{"compound": "Ru/1T-HfS₂ monolayer (single adatom)", "method": "PBEsol", "remark": "the same calculation in r2SCAN+rVV10 missed its lab check on metal adatoms", "adsorption energy relative to the free atom (negative = bound) [eV]": -5.698}
{"compound": "GaTe/α-In₂Se₃ heterostructure (GaSe-type monolayer on polar monolayer)", "system": "1×1 on 1×1 cells, the polar layer strained to fit, the polar layer's dipole towards GaSe-type GaTe, which lies on its fourfold side", "method": "r2SCAN+rVV10", "remark": "not checked against measurements", "VBM energy at 0.30 of the Γ→M path referenced to the vacuum level above [eV]": -5.338, "proportion of the valence-band-edge state localised in layer 1 from the bottom [%]": 100, "proportion of the valence-band-edge state localised in layer 2 from the bottom [%]": 0.00, "E_CBM at Γ w.r.t. the vacuum above the top surface [eV]": -4.077, "contribution of layer 1 from the bottom to the conduction band minimum [%]": 78, "contribution of layer 2 from the bottom to the conduction band minimum [%]": 22}
{"compound": "atomic nitrogen incorporated interstitially just below the Al-terminated (100) facet of RuAl", "system": "1.4 nitrogen atoms per nm², in the most stable of the sites lying up to 2.15 Å under the surface", "method": "rev-vdW-DF2", "N vib. freq. (fixed host, min. of 3 modes) [cm-1]": 550, "second lowest of the three N normal-mode frequencies in a rigid host [cm-1]": 555, "highest of the three vibrational frequencies of N (host atoms fixed) [cm-1]": 641}
{"compound": "gas-phase ion-pair formation e⁻ + Si(nPr)F3 → Si(nPr)F2⁺ + F⁻ + e⁻", "method": "PBE0-D3(BJ)//ωB97X-D3(BJ)", "remark": "not checked against measurements", "reaction threshold energy from thermochemistry at 0 K [eV]": 10.73}
{"compound": "ZnGaInO₄", "space_group": "P2/m, no. 10", "system": "F-Li pair (FO–LiZn), Ga and Zn ordered in rows, charge +2, spin 1, on the O site with 3 In and 1 Zn at a mean 2.12 Å, about C1 symmetry, nucleus: Zn with 4 O at 1.93 to 1.99 Å, 2.55 Å from the atom with the most spin", "method": "HSE06", "remark": "the isotropic part lacks core polarization", "⁶⁷Zn principal hyperfine coupling constant (smallest in magnitude) [MHz]": -7.11, "⁶⁷Zn principal hyperfine coupling constant (intermediate in magnitude) [MHz]": -9.74, "largest-magnitude principal value of the ⁶⁷Zn hyperfine tensor [MHz]": -10.2}
{"compound": "chlorine-terminated germanium (111) with one chlorine atom on each outermost germanium atom", "system": "surface Ge atom (bonded to Cl and 3 Ge; 2.2 Å below the surface's top heavy atom; one of 9 alike)", "method": "PBEsol ΔSCF on r2SCAN+rVV10 geometries", "remark": "a 3p hole stands in for the 3d one", "Ge 3d5/2 ionization potential (IP, relative to vacuum, aligned to one experimental line) [eV]": 35.81, "ΔBE(Ge 3d5/2) vs. the substrate peak [eV]": 0.41}
{"compound": "SiIOC(CH₃)(CHC(CH₃)(O))(ads) → acac(ads) + SiI(ads) on NiSi(111) (Ni/Si-terminated)", "system": "acac: acetylacetonate", "method": "rev-vdW-DF2", "remark": "not checked against measurements", "surface reaction energy ΔE, each adsorbate in its own cell [eV]": -0.64}
{"compound": "a parallel bilayer of H-MoTe2 in AbA BcB stacking", "system": "under a vertical pressure of 8 GPa, sites lettered from the bottom, anions in capitals", "method": "rev-vdW-DF2", "remark": "not checked against measurements", "valence-band maximum (VBM) vs. vacuum above the slab [eV]": -4.419, "conduction band minimum relative to the top vacuum level [eV]": -4.187}
{"compound": "the gas-phase ligand exchange MoF6 + Al(N(CH3)2)3 → Mo(N(CH3)2)F5 + Al(N(CH3)2)2F", "method": "ωB97X-D3(BJ)", "r(Mo–F) of the reacting bond in the first reactant [Å]": 1.82, "Mayer bond order of the reacting Mo-F bond in the first reactant": 0.97, "Hirshfeld atomic charge on molybdenum in reactant 1 [e]": 1.15, "Al–N bond length (reacting bond, second reactant) [Å]": 1.78, "Mayer bond order of the second reactant's reacting aluminum–nitrogen bond": 1.11, "Hirshfeld charge of the aluminum atom in the second reactant [e]": 0.58}
{"compound": "monoclinic HfO₂", "space_group": "P2₁/c, no. 14", "system": "H at an interstitial site (Hᵢ), total magnetic moment 0 μB for q = +1 and 1 μB for q = 0, metastable configuration at q = 0", "method": "DD-r2SCAN", "remark": "one charge is never the lowest (negative U); from an extrapolated curve; such values missed their lab check", "E_rel (q = 0, from the q = +1 geometry) [eV]": 0.88, "electron–phonon coupling strength (Huang–Rhys factor) in charge state 0, from the geometry of charge state +1": 23}
{"compound": "Ta", "space_group": "Im-3m, no. 229", "system": "freestanding 1.17 nm thick membrane with (110) surface orientation, made, thickness 5 ML, temperature 300 K, current direction [001]", "method": "PBEsol on rescaled r2SCAN geometries", "remark": "not checked against measurements", "ballistic conductance per unit width [G₀/nm]": 25.1, "ballistic Landauer conductance per cross-sectional area G/A [×10¹⁵ S/m²]": 1.68, "Sharvin conductance per unit area relative to the bulk value": 0.906, "ratio of electrical conductivity to that of the bulk for a common constant relaxation time": 0.792}
{"compound": "F⁻-induced Si–N bond scission in Si(OH)₃-N(SiH₃)₂ (a cluster representing silicon nitride) in water", "system": "3 added explicit waters, c(etchant) = 1 mol/L, associative path instead of the lowest path located", "method": "ωB97M-V/C-PCM//B3LYP-D4", "remark": "this method missed its lab check; ωB97M-V's Si-N barriers are far below those from measured etch rates", "Δ‡G at 25 °C (greatest increase from the reactants or any preceding local minimum) [kJ mol⁻¹]": 75.1}
{"compound": "C15 ZrMo2", "space_group": "Fd-3m", "system": "(001) top surface, current along [110], single crystal with fully diffuse surfaces", "method": "r2SCAN + a Boltzmann size-effect model", "remark": "not checked against measurements; its bulk resistivity comes from a calculation that missed its lab check", "film resistivity ρ at t = 5 nm, T = 295 K [μΩ cm]": 24.1, "film resistivity ρ at t = 10 nm, T = 295 K [μΩ cm]": 18.8, "film resistivity ρ at t = 20 nm, T = 295 K [μΩ cm]": 15.8}
{"compound": "amorphous SiO2 with 4.1 OH per nm²", "system": "reaction O-[C4H12NSi]* + MoOF4 → O-MoOF3* + [C4H12NSi]F at a full inhibitor layer of bis(dimethylamino)dimethylsilane (bound by SiMe2(NMe2)2 + H* → SiC4H12N* + C2H7N; 2.1 per nm²), less one molecule per cell,, 1.45 nm² cell", "method": "optB88-vdW//r2SCAN+rVV10", "remark": "not checked against measurements; an unconfirmed saddle; one patch of a glass that a learned potential made; the reference layer relaxed to a lower form; the slab has a lower form", "transition-state energy referenced to the reactants at infinite separation [eV]": 0.39}
{"compound": "an adlayer of atomic O on Si-terminated Mo5Si3(110)", "system": "1.01 nm² cell", "method": "rev-vdW-DF2", "remark": "not checked against measurements; the surface itself rearranges", "mean reaction energy per adsorbate for forming the adlayer from O₂(g), at 19.9 nm⁻² [eV]": -3.39}
{"compound": "SiH₂Cl₂ on unpassivated GaN(10-10)", "system": "coverage 1.01 × 10¹⁴ cm⁻², molecular state", "method": "ωB97M-V//r2SCAN+rVV10", "remark": "not checked against measurements; at best metastable, as a reacted form is lower in r2SCAN+rVV10", "adsorption energy E_ads (negative = exothermic) [eV]": -0.80}
{"compound": "antiferroelectric ZrPbO₃", "system": "Ba substitutional on Pb (BaPb), 4h site, CN = 8 (O), d_avg = 2.73 Å", "method": "r2SCAN", "closest barium–oxygen distance, charge state 0 [Å]": 2.64, "barium displacement from the lattice site in the 0 charge state [Å]": 0.26}
{"compound": "Ge(SiH₃)₂(OH)-GeH₃ + HF reaction in water (Ge-Ge cleavage, SiGe cluster model)", "system": "3 extra explicit H2O, [etchant] = 1 M, direct route, no adduct", "method": "ωB97M-V/SMD//B3LYP-D4", "remark": "this method missed its lab check", "ΔE_elec of the reactant complex vs. separated reactants [kJ mol⁻¹]": -37.0, "electronic energy of the transition state relative to the separated reactants (Ge-F forms, Ge-Ge breaks and 4 H transfers) [kJ/mol]": 88.8, "E_el(product complex) − E_el(separated reactants) [kJ mol⁻¹]": -41.2}
{"compound": "bilayer of α-In2Se3-type Ga2Se3 (fourfold side down) on α-In2Se3-type Ga2Se3 (fourfold side up) sliding from AcBbA BcCaB to AcBbA CaAbC stacking", "system": "stacking order: bottom → top, anions: uppercase", "method": "rev-vdW-DF2", "remark": "the same calculation in r2SCAN+rVV10 missed its lab check; sensitive to the choice of valence shells", "shear domain-wall width w from the Frenkel-Kontorova (FK) model [nm]": 3.76}
{"compound": "hydrogenated amorphous silicon carbide (a-SiC:H, 42 at.% H, Si₄₀C₄₄H₆₀ cell)", "system": "reaction Si-CH3 + H2O → Si-OH + CH4 of one molecule with one Si-CH3 bond, at one 1.88 Å bond picked as typical, with the attacked Si bonded to 1 H and 3 C, and the leaving C to 3 H and 1 Si at angles of 109°, 111° and 115° to the bond, with the molecule beside it, before it reacts", "method": "r2SCAN+rVV10", "remark": "the glass is a bond-switching model", "net atomic charge on the attacked Si (Bader) [e]": 2.74, "Bader charge of the leaving carbon [e]": -0.70, "AIM charge on the oxygen atom from the reactant molecule [e]": -1.23, "QTAIM charge of the transferred H atom [e]": 0.59}
{"compound": "oxidative attack of aqueous H₂SO₅ on the Si–C bond of the SiF₃-CH₃ cluster used to model a low-κ organosilicate", "system": "3 extra waters included explicitly, relative to the preassociated etchant at 1 M, multistep oxidation path", "method": "ωB97M-V/C-PCM//B3LYP-D4", "remark": "this method missed its lab check; in ωB97M-V/SMD it lies below a neighboring minimum, so is no barrier from that side", "Gibbs free energy of the first transition state (Si-O bond formation and H transfer) relative to the separated reactants at 25 °C [kJ mol⁻¹]": 86.0}
{"compound": "initially bare Ru(0001), after adsorbing 11.9 Cl per nm²", "system": "0.76 nm² cell", "method": "r2SCAN+rVV10", "total number of ruptured back bonds in the cell": 0.0}
{"compound": "bare anatase TiO₂(101) surface", "system": "reaction Ti(acac)* + Hacac(g) → Ti(acac)2* + H* (on O) at a top Ti atom (originally bonded to 5 O), 1.55 nm² slab cell", "method": "HSE06-D3(BJ)//r2SCAN+rVV10", "remark": "not checked against measurements; a state may be metastable", "reaction energy of the ligand uptake step [eV]": -1.01}
{"compound": "gas-phase dissociation TeH(OEt) → Te(OEt) + H", "method": "ωB97M-V//ωB97X-D3(BJ)", "remark": "not checked against measurements", "dissociation energy at 0 K [eV]": 2.60}